Phosphorus replacing arsenic (P$_\text{As}$) in SrIn$_2$As$_2$ in P6$_3$/mmc (1/12 substitution) was studied in DFT-PBEsol (remark: doubtful), where its energy of substitution equals 0.02 eV.
ordered BaSe$_{0.75}$S$_{1.25}$ in P1 was studied in DFT-PBE (remark: doubtful), where its electron effective mass m* equals 0.26 m₀.
Within r2SCAN+rVV10, Si substituting for Pb in La5Pb3Cl in P63/mcm (1 in 12) is found to have an energy of substitution of 0.43 eV.
Zinc replacing yttrium (Zn$_\text{Y}$) in YAlN$_2$ in R$\bar{3}$m (1/7 substitution) was studied in DFT-PBEsol, where its energy of substitution equals 4.01 eV.